First-principles data

[r2SCAN+rVV10] clean CoSi2(111) surface with Si–Co–Si trilayer termination, C atom (bonded to H, 2 C and Ni; one of 6 alike) of intact adsorbed NiCp2, coverage 0.91 per nm² (remark: partly dissociated, with a bond stretched by over 18%): d(C–H) = 1.08 Å, minimum C–C bond length = 1.40 Å, longest C–C bond length = 1.43 Å, d(C–Ni) = 2.15 Å, height relative to the topmost heavy atom of the surface before adsorption = 3.1 Å
[r2SCAN on HSE06 geometries] wurtzite AlN, B–N defect pair (B_Al–N_i), charge 0, spin 1/2, about Cs symmetry, nucleus: Al with 5 N at 1.86 to 2.28 Å, 2.28 Å from the atom with the most spin, mean of 2 alike: ²⁷Al CQ = 9.14 MHz, spin-up minus spin-down electron count in the atom's Voronoi cell = 0.017 electrons
[PBEsol on r2SCAN geometries] an extra Pd atom in amorphous TiSi, relaxed from the largest voids, mean over sites (remark: the same calculation in r2SCAN missed its lab check; a learned potential made the glass; single hops understate the barrier to diffusion): lowest single-hop migration barrier = 1.22 eV, saddle-point solution energy of the lowest-barrier hop vs. bulk Pd = 0.51 eV
[B3LYP-D4/C-PCM] third transition state in the aqueous cleavage of the Si-O bond of Si(OSiH3)3-OSiH3 (a cluster model of SiO2) by two HF, 3 further explicit waters, etchant at 1 mol/L, its parts already together, associative path; at this point: Si-O breaks: Si-O bond distance (bond to the leaving group) = 2.178 Å, imaginary frequency (absolute value) = 77 1/cm
[r2SCAN ΔSCF on r2SCAN+rVV10 geometries] Mo(110), with half a layer of O in threefold hollows (2×1), N atom (in C9H24HfN3; bonded to 2 C and Hf; one of 2 alike) of reacted Hf(NEtMe)4 (split into C9H24HfN3 (on Mo and O) and C3H8N (on Mo)), coverage 0.55 per nm² (remark: its lab check passed, but had no case like this; other products may be lower): N 1s BE (vs. EF, one-point calibration to experiment) = 397.80 eV
[r2SCAN+rVV10 on rev-vdW-DF2 geometries] bare Ti(0001), ordered monolayer of the amine C8H19N (R-NH2 → RNH2*, R = octyl), 5.39 molecules per nm², 2 per cell (remark: this kind of calculation missed its lab check; r2SCAN+rVV10's magnetism here may be an artefact; such changes were mostly too negative; without spin, though the layer may be magnetic; its size may be too small, as electrons may leak into the layer): overlayer-induced change in work function ΔW = -3.22 eV
[DFT-HSE06] zinc-blende ZnS, Ta interstitial defect: shortest Ta–S separation, defect charge +5 = 2.27 Å, shortest Ta–S separation, defect charge +3 = 2.53 Å, shortest Ta–S separation, defect charge +2 = 2.64 Å, shortest Ta–Zn separation, defect charge +1 = 2.47 Å, shortest Ta–S separation, defect charge -1 = 2.40 Å
[DFT-r2SCAN] TiSi [Pnma], Cu replacing Si: net Bader charge of copper = -1.20 e, magnetic moment on the Cu atom = 0 Bohr magnetons, relaxation volume ΔV_rel = 1.1 Å³, shortest copper-silicon distance = 2.29 Å, shortest copper-titanium distance = 2.59 Å